According to optB88-vdW//rev-vdW-DF2, the surface reaction CH₃OH_ads → CH₃_ads + OH_ads on Mo(110) with a F precoverage of 10.7 × 10¹⁴ atoms/cm² (1.12 nm² cell) (remark: the same calculation in rev-vdW-DF2 missed its lab check on clean surfaces' barriers; the layer has a lower arrangement that the search missed; counts from the reactant's rearranged layer; the top may be too high, as its layer is in a higher form than the reactant's) has a reverse reaction barrier with respect to separately adsorbed products of 2.48 eV and a ΔEa,app (covered − clean), with gas-phase reference states of -0.04 eV. At the rev-vdW-DF2 level, the reaction MoBr* → Mo* + Br* on Si-terminated tetragonal MoSi2(112) precovered with 7.3 Si per nm² (1.24 nm² cell) (remark: this method missed its lab check on clean surfaces' barriers; the surface itself rearranges; the layer rearranges into a lower form than its reference; the search may have missed a lower arrangement of the layer; only an estimate, as no saddle converged) shows a reverse reaction barrier with respect to separately adsorbed products of 0.22 eV. According to RPBE//rev-vdW-DF2, SiH₄* dissociation to SiH₃* + H* on Si/Rh(111) with 9.9 Si atoms/nm² (1.01 nm² cell) has a reverse reaction barrier with respect to separately adsorbed products of 1.30 eV and a transition-state energy referenced to the vapour-phase reactant of 0.49 eV. At the r2SCAN+rVV10//rev-vdW-DF2 level, F–H bond scission in adsorbed HF on Ru(0001) with a F precoverage of 9.8 × 10^14 cm⁻² (1.02 nm² cell) (remark: the same calculation in rev-vdW-DF2 missed its lab check on clean surfaces' barriers; the barrier may be too high, as the path starts above the reactants' lowest state; the layer rearranges into a higher form than its reference, and a lower one may exist) shows a reverse reaction barrier with respect to separately adsorbed products of 1.29 eV and a transition-state energy referenced to the vapour-phase reactant of 0.82 eV.